Computed values

When TaC2O6 (P1) is calculated with r2SCAN+rVV10, the heat of formation is -1.95 eV atom⁻¹.